DFT results

Task: estimate the PBE result for Ba2SrO3 [P-3m1] (at 1 GPa) (remark: without LO-TO splitting).
Answer: maximum zone-center phonon frequency (no LO-TO splitting) 398 cm⁻¹

Task: estimate the PBEsol result for SbTe [Fm-3m].
Answer: formation enthalpy 0.00 eV per atom

Q: What does LDA give for a 2D sheet of Sb2Ge2S5?
A: The electron affinity (EA) is 5.10 eV.

Task: estimate the PBEsol result for a 2D sheet of WPCl (both in-plane lattice constants changed by +4%).
Answer: strain energy per atom 34.97 meV per atom and mean in-plane stress (σxx + σyy)/2 (negative in compression) 4.734 N/m